NaLiNb2O6 [R3, rhombohedral], -1% biaxial strain parallel to (0001)
functional: PBE
calculated VBM–CBM gap: 3.10 eV

Y2Sc2InN5 [P1, triclinic], ordered, space group P1, 63% unlike pairs
functional: MS2
electron effective mass: 0.36 m_0

Ba2TiPbO6 [Amm2, orthorhombic]
functional: PBEsol
calculated minimum direct energy gap: 1.298 eV

zincblende ZnO, +1.5% biaxial strain parallel to (111)
functional: rigid-ion Morse (force field)
elastic strain energy: 4.128 meV atom⁻¹
average in-plane normal stress (+ tensile, − compressive): 3.733 GPa

Sc2GaAlO6 [Cm, monoclinic]
functional: SevenNet-0+D3(BJ) (machine-learned potential)
bulk modulus B0: 160 GPa

Al3P2As [P3m1, trigonal]
functional: GFN1-xTB (tight binding)
isotropic shear modulus μ (Hill approximation): 34.44 GPa
Young's modulus (Voigt–Reuss–Hill average): 88.65 GPa
elastic constant C11: 123.4 GPa
elastic constant C12: 46.51 GPa
elastic constant C13: 38.39 GPa
elastic constant C33: 131.3 GPa

Hf2ZrSi3N8 [P1, triclinic], +2% biaxial strain parallel to (010)
functional: MACE-MPA-0+D3(BJ) (machine-learned potential)
mean atomic volume: 11.7 Å^3/atom

SbTe3 [R3m, rhombohedral], at 8 GPa
functional: LAK
average DOS within approximately ±0.2 eV of the Fermi level: 0.530 states/eV per atom
average vF: 9.800 10⁵ m/s